Formula  Space group  System  Method  Remark  Result
amorphous SiO2 surface bearing 4.1 OH groups per nm²  -  reaction CH3O3S* + H* → MeSO3H at a full inhibitor layer of methanesulfonic acid (bound by MeSO3H + OH* → CH3SO3* + H2O; 3.4 per nm²), 1.45 nm² cell  optB88-vdW//r²SCAN+rVV10  r2SCAN+rVV10 missed its lab check on layers' densities and losses; one patch of a glass that a learned potential made; the products lie above the transition state; the slab has a lower form  activation barrier 1.01 eV
amorphous-phase InGaZnO4  -  O atom (bonded to 1 In, 1 Ga and 1 Zn; 3.99 Å from the defect) at an O vacancy holding one H (charge -1; as H on metal; the missing O was bonded to 2 Ga and 1 Zn; nearest metals In at 2.0 Å, In at 2.1 Å, In at 2.4 Å, Ga at 2.8 Å and Ga at 3.5 Å)  HSE06 on r²SCAN geometries  such values missed their lab check; a learned potential made the glass; it may ionize in a larger cell; metals trap two of the electrons, and in HSE06 such forms are almost never as stable as charge +1  quadrupole coupling C_Q of ¹⁷O 5.00 MHz
gas-phase protolysis Rh(EtCp)(CO)2 + HI → RhI(CO)2 + EtCpH  -  EtCpH: 1-ethylcyclopentadiene  ωB97M-V//ωB97X-D3(BJ)  this method missed its lab check on activation energies  activation enthalpy at 298 K (from separated reactants, singlet path) 76.4 kJ/mol
α-Al2O3  R-3c  Cl migration by the vacancy mechanism, path: the lowest for long-range travel, on O's site, paired with a vacancy of O, charge +3  PBEsol  a rival form or path lies close; the pair may not be bound; not checked against measurements  lowest principal value of the saddle's elastic dipole less the ground state's orientation average (positive if it expands the crystal) -4.9 eV; middle principal value of the saddle's elastic dipole less the ground state's orientation average (positive if it expands the crystal) 12.1 eV; highest principal value of the saddle's elastic dipole less the ground state's orientation average (positive if it expands the crystal) 14.0 eV
bare Mo(110)  -  C atom (bonded to 3 H and Pt) of intact adsorbed Pt(MeCp)Me3, coverage 0.89 per nm²  r²SCAN ΔSCF on r²SCAN+rVV10 geometries  not checked against measurements; partly dissociated, with a bond stretched by over 18%  core-level C 1s binding-energy shift (relative to C bonded to 3 H and Pt in gaseous Pt(MeCp)Me3, after adding the adsorbate-free surface's work function) -1.30 eV; initial-state part of the C 1s shift (relative to C bonded to 3 H and Pt in gaseous Pt(MeCp)Me3, after adding the adsorbate-free surface's work function) 0.81 eV; final-state (screening) part of the C 1s shift (relative to C bonded to 3 H and Pt in gaseous Pt(MeCp)Me3, after adding the adsorbate-free surface's work function) -2.11 eV
amorphous In-Ga-Zn-O (In:Ga:Zn = 2:2:1)  -  O atom (bonded to 1 In, 2 Ga and 1 Zn at 1.89 to 2.45 Å), defect-free, quenched sample 4  HSE06 on r²SCAN geometries  such values missed their lab check; a learned potential made the glass  quadrupole coupling C_Q of ¹⁷O 3.71 MHz
the gas-phase reaction AlMe2I → AlMeI + Me  -  -  ωB97M-V//PBE0-D3(BJ)  not checked against measurements  bond dissociation enthalpy at 298 K 349.2 kJ/mol; Gibbs energy of reaction at 298 K and 1 bar 305 kJ/mol; Gibbs energy of reaction at 500 K and 1 bar 273 kJ/mol; Gibbs energy of reaction at 700 K and 1 bar 242 kJ/mol
B + Al system (two neutral atoms in free space)  -  lowest electronic state found, classical scattering by the repulsive part of the potential, Al striking B at rest, by laboratory energy  scalar-relativistic r²SCAN  not checked against measurements  nuclear stopping cross section (at 350 eV) 241 eV Å²; nuclear stopping cross section (at 1049 eV) 346 eV Å²; nuclear stopping cross section (at 3496 eV) 454 eV Å²; nuclear stopping cross section (at 10488 eV) 449 eV Å²
gaseous MnI(CO)  -  name: carbonyliodomanganese  B2GP-PLYP-D3(BJ)//ωB97X-D3(BJ)  not checked against measurements; spin-contaminated  vertical ionization energy 7.19 eV; adiabatic ionization energy 6.71 eV; adiabatic electron affinity 1.19 eV
gas-phase dissociative ionization e⁻ + HfH(NMe2) → HfH + NMe2⁺ + 2 e⁻  -  -  r²SCAN-D4//ωB97X-D3(BJ)  not checked against measurements; the spin-orbit correction may lower a closed shell slightly too much; a ground state's spin is unsure; the ion is taken intact, though it has a lower isomer  thermochemical threshold energy at 0 K 12.62 eV
GaN(11-20) (clean surface)  -  reaction SiH2Cl2(g) → SiH2Cl* + Cl* (dissociative adsorption; SiH2Cl goes to the N atom and Cl to the Ga atom) at two bonded surface atoms (bare Ga and bare N), 1.14 nm² cell  r²SCAN+rVV10  not checked against measurements  adsorption energy before reaction (negative if bound) -1.18 eV; reaction energy (from the separated reactants to the product) -2.52 eV
trimethylgallium adsorbed on clean GaAs(110)  -  coverage 0.74 per nm², intact  r²SCAN+rVV10  this method missed its lab check; at best metastable, as a reacted form is lower in r2SCAN+rVV10  adsorption energy (negative if bound) -0.98 eV
reaction cyclo[CH2CH2CH2CHCH]* → cyclo[CH2CH2CHCHCH]* + H* on Si-terminated C49-TiSi2(021) (axes a < c < b)  -  -  harmonic transition-state theory on rev-vdW-DF2  this method missed its lab check on barriers  log10 of the forward rate constant in s⁻¹ (200 °C) 1.5; log10 of the forward rate constant in s⁻¹ (300 °C) 3.6; log10 of the forward rate constant in s⁻¹ (400 °C) 5.1; log10 of the backward rate constant in s⁻¹ (300 °C, per site at unit coverages) 5.5; log10 of the reaction probability per collision from the gas (300 °C) -3.8
reaction O2* → 2 O* on Ru(0001) precovered with 1.3 dmbd per nm²  -  1.59 nm² cell, dmbd: 2,3-dimethylbutadiene  r²SCAN+rVV10//rev-vdW-DF2  the same calculation in rev-vdW-DF2 missed its lab check on clean surfaces' barriers  reverse activation barrier from the separately adsorbed products 4.32 eV
2-atom Pt nucleus on a Ti(0001) substrate  -  lowest form found, unreacted with the surface  PBEsol  the same calculation in r2SCAN+rVV10 missed its lab check; includes a change of the slab's own moment; the program warned about an electronic state; the slab's magnetism may be an artefact  binding energy per atom against isolated adatoms (positive if bound) -0.07 eV; energy to detach one atom as an isolated adatom -0.14 eV; energy per atom relative to the bulk metal -1.42 eV; binding energy per atom against free atoms (positive if bound) 7.84 eV
threefold-coordinated Ga atom with one dangling bond and three N neighbours, near the interface between SiO2 and GaN(1-100)  -  0.7 Å into the GaN from interface 1, total charge 0, reaction: Ga• + H2 → Ga-H + H  HSE06  one path at one site in one model; a doubtful saddle; no saddle lies above both ends; not checked against measurements  energy of the transition state relative to the neutral dangling bond alone and H2 in the gas 1.43 eV
zinc blende GaP  -  carbon substituting for gallium, charge +1, no free-carrier scattering, 1e20 defects/cm³  HSE06 (partly with r²SCAN force constants) + T-matrix and Boltzmann transport  the same calculation in r2SCAN missed its lab check on dopants that give free carriers  lattice thermal conductivity at 300 K (with only the defect's mass change) 75.9 W/(m K)
baddeleyite-type HfO2  -  complex of barium substituting for hafnium and silicon substituting for hafnium, charge -2, C1 symmetry, local vibrational mode: the highest of 2, mainly a stretch of O-Si  r2SCAN  its lab check passed, but had no case like this  isotope shift of the harmonic wavenumber (³⁰Si in place of ²⁸Si at the defect's Si) -3.7 cm-1; isotope shift of the harmonic wavenumber (¹⁸O in place of ¹⁶O at an O 1.67 Å from the defect's Si) -37.4 cm-1
fluorinated rutile GeO2(110), with 5.6 terminal F and 5.6 bridging F per nm²  -  etch step *GeF2 + HCl(g) → *GeF2-Cl + H (on 1 O) (HCl splitting its H-Cl bond), at a site with one Ge that starts bonded to O at 1.84, O at 1.84, O at 1.86, O at 1.86, F at 1.92 and F at 1.92 Å, 1.07 nm² cell  r²SCAN+rVV10  not checked against measurements; other bonds change too; sensitive to the slab's thickness; the product isn't quite the equation's  reverse barrier 0.21 eV
Hf(MeCp)2Me(OMe) adsorbed on β-Si3N4(0001) with 6.0 NH2 and 6.0 NH per nm²  -  coverage 0.67 per nm², intact  ωB97M-V//r²SCAN+rVV10  not checked against measurements  adsorption energy (negative if bound) -0.90 eV
amorphous In2O3  -  O atom (neighbours In at 1.99 Å (which has 5 O), In at 2.06 Å (6 O), In at 2.11 Å (6 O)), defect-free, quenched sample 3, 1 eV broadening, energy scale calibrated to ZnO's measured peak  LAK with a full core hole on r²SCAN geometries  not checked against measurements; a learned potential made the glass  peak cross-section of the O K-edge absorption (1st of 4 peaks) 0.91 Mb; peak cross-section of the O K-edge absorption (2nd of 4 peaks) 0.71 Mb; peak cross-section of the O K-edge absorption (3rd of 4 peaks) 0.81 Mb; peak cross-section of the O K-edge absorption (4th of 4 peaks) 0.38 Mb
antipolar orthorhombic HfO2 (space group Pbca) in which vanadium substitutes for 12.5% of the cations and nitrogen for 6.25% of the anions  -  stress-free, one quasi-random Hf28V4O60N4 cell  PBEsol  not checked against measurements  energy relative to the polar Pca21 phase 13.6 meV per formula unit
anatase TiO2  I41/amd  iron substituting for titanium  HSE06  less sure for a partly filled d or f shell; a charge may not be stable; the host's gap is unsure; this method missed its lab check  transition level above valence band (+2/+1) 0.80 eV; transition level below conduction band (+2/+1) 2.88 eV; transition level above valence band (+1/0) 0.94 eV; transition level below conduction band (+1/0) 2.75 eV; transition level above valence band (0/-1) 1.09 eV; transition level below conduction band (0/-1) 2.59 eV
an isolated pair of neutral Cl and Ar atoms  -  lowest electronic state found, relative to the separate atoms  scalar-relativistic CCSD(T)  not checked against measurements  interaction energy (0.15 Å apart) 10765.7 eV; interaction energy (0.2 Å apart) 6183.7 eV; interaction energy (0.3 Å apart) 2725.0 eV; interaction energy (0.35 Å apart) 1897.5 eV; interaction energy (0.4 Å apart) 1345.9 eV; interaction energy (0.45 Å apart) 984.9 eV